Computed values

## GaInO3 (Cm)
GGA-PBE results
mean separation ⟨d⟩ between indium and its 4 closest neighbors: 2.114 Å

## w-boron nitride (P63mc, No. 186), (10-10) face, 8.9 Å thick film
revTPSS results
calculated bandgap energy: 3.82 eV
lab value: bulk BN (hexagonal, P63/mmc): band gap = 5.95 eV (single crystal, direct, estimated from experiment)

## magnesium metasilicate (MgSiO3) (R32, No. 155)
GGA-PBE results
remark: doubtful
harmonic average of the effective mass of holes over crystal directions: 2.646 mₑ

## Al2GaIn2P5 (R3m, No. 160)
revPBE+D3(BJ) results
conduction-band effective mass: 0.12 mₑ

## Sb3AlGa2P2As4 (Cm)
GGA-PBEsol results
E_f: -0.08 eV/atom

## Pb5SSe2Te2 (R3m, No. 160)
GGA-PBEsol results
conduction-band effective mass: 0.12 mₑ

## lithium fluoride (LiF) (Fm-3m, No. 225), neutral fluorine-site vacancy (VF), 32 atoms/cell
r²SCAN+rVV10 results
total spin magnetic moment of the cell: 1 μ_B
largest atomic spin magnetic moment: 0.017 μ_B

## Sn2ZrHfBa4O12 (I4/mmm, No. 139)
PBE0 results
calculated bandgap energy: 4.17 eV

## PtZrS2Se2 (Pm, No. 6)
HSE06@PBE results
calculated bandgap energy: 0.86 eV

## W3Ge2Si4 (Fmm2, No. 42)
SevenNet-0 (machine-learned potential) results
E_f: -0.26 eV/atom

## potassium iodide (KI), (001) slab, thickness ≈ 11 Å, Cs substituted for the outermost K
GGA-PBEsol results
calculated min. direct gap: 3.843 eV

## SnGe2SeTe2 (P3m1, No. 156), (11-20) face, 4.2 Å thick film
HSE results
calculated bandgap energy: 1.29 eV